Simulation summary

With r2SCAN+rVV10, we obtain for initially bare AlN(10-10) with 1.1 N per nm² removed and 3 Br put in place of each (in-plane supercell area: 0.93 nm2) a shift of the vacuum level from the unmodified surface, relative to the potential deep in the slab of 0.99 eV.
Calculations on TiO2(110) (rutile, initially clean) following 1:2 O-to-Br exchange of 0.9 O/nm² (in-plane supercell area: 1.15 nm2) with r2SCAN+rVV10 (remark: a rebuilt layer, which a real surface needn't reach; sensitive to the slab's thickness) yield a shift of the vacuum level from the unmodified surface, relative to the potential deep in the slab of 0.39 eV.
With rev-vdW-DF2//r2SCAN+rVV10, we obtain for restructured clean m-HfO2(001) after adsorption of 17.1 HF molecules per nm² (in-plane supercell area: 1.05 nm2) (remark: a rebuilt layer, which a real surface needn't reach) a shift of the vacuum level from the unmodified surface, relative to the potential deep in the slab of -1.11 eV.
With r2SCAN+rVV10, we obtain for the initially bare β-Si3N4(10-10) surface after substitution of 3 F for each of 4.5 N atoms per nm² (in-plane supercell area: 1.32 nm2) (remark: a rebuilt layer, which a real surface needn't reach) a shift of the vacuum level from the unmodified surface, relative to the potential deep in the slab of 0.79 eV.